{"compound": "Al4P4SZn", "space_group": "R3m", "system": "at the lattice parameters of ZnGa4P4S", "method": "DFT-HSE06", "lowest optical phonon at the zone centre (negative if imaginary) [cm⁻¹]": 63.84}
{"compound": "CGeSi", "space_group": "Imm2", "system": "uniaxial strain ∥ [100]: -3%", "method": "PET-OMAD-S (machine-learned potential)", "lowest optical phonon at the zone centre (negative if imaginary) [cm⁻¹]": 157.2}
{"compound": "InAl3Sb4", "space_group": "P3m1", "system": "+3% biaxial strain in the (11-20) plane", "method": "PBE0", "lowest optical phonon at the zone centre (negative if imaginary) [cm⁻¹]": 37.49}
{"compound": "Ca3GaIn2", "space_group": "Cmmm", "method": "DFT-HSE06", "lowest optical phonon at the zone centre (negative if imaginary) [cm⁻¹]": 31.65}
{"compound": "CaO6Sc2Sn", "space_group": "R3", "system": "at the lattice parameters of CaY2SnO6", "method": "r2SCAN+D3(BJ)", "lowest optical phonon at the zone centre (negative if imaginary) [cm⁻¹]": 137.7, "mean electronic relative permittivity": 4.112, "long-wavelength refractive index (mean over directions)": 2.028, "birefringence (extraordinary less ordinary index)": -0.085}
{"compound": "BrCl2HNa4", "space_group": "P2/m", "method": "DFT-r2SCAN", "lowest optical phonon at the zone centre (negative if imaginary) [cm⁻¹]": 19.52, "mean electronic relative permittivity": 2.588, "long-wavelength refractive index (mean over directions)": 1.609}
{"compound": "IrO4Rb4", "space_group": "C2/m", "method": "MACE-MPA-0 (machine-learned potential)", "lowest optical phonon at the zone centre (negative if imaginary) [cm⁻¹]": 69.54}
{"compound": "NaMgP", "space_group": "F-43m", "system": "on the lattice of NaMgAs", "method": "DFT-PBEsol", "lowest optical phonon at the zone centre (negative if imaginary) [cm⁻¹]": 216.3}
{"compound": "lime (calcium oxide)", "system": "uniaxial strain ∥ [110]: +1.6%", "method": "DFT (LDA)", "lowest optical phonon at the zone centre (negative if imaginary) [cm⁻¹]": 274.4, "mean electronic relative permittivity": 3.875, "long-wavelength refractive index (mean over directions)": 1.969, "experiment": "unstrained CaO (Fm-3m): electronic permittivity 3.28 (square of refractive index, labelled sodium D line); unstrained CaO (lime, Fm-3m): refractive index 1.838 (at 589 nm)"}
{"compound": "RhRuSnZn", "space_group": "F-43m", "method": "HISS", "lowest optical phonon at the zone centre (negative if imaginary) [cm⁻¹]": 195.1}
{"compound": "AgHfZn2", "space_group": "Fm-3m", "method": "DFT-PBEsol", "lowest optical phonon at the zone centre (negative if imaginary) [cm⁻¹]": 114.8}
{"compound": "CrMn2Ni", "space_group": "Fm-3m", "method": "DFT (LDA)", "remark": "doubtful", "lowest optical phonon at the zone centre (negative if imaginary) [cm⁻¹]": 232.0}